Formula, Case, Method, Remark, Turning-point distance for a collision energy of 1 eV [Å], Turning-point distance for a collision energy of 3 eV [Å], Turning-point distance for a collision energy of 10 eV [Å], Turning-point distance for a collision energy of 30 eV [Å], Turning-point distance for a collision energy of 100 eV [Å], Turning-point distance for a collision energy of 300 eV [Å]
isolated Sb⁰–Te⁰ atom pair, "lowest-lying state found, central collision (b = 0), energy in the centre-of-mass frame", scalar-relativistic Hartree-Fock, not checked against measurements, 2.213, 2.076, 1.851, 1.590, 1.275, 1.013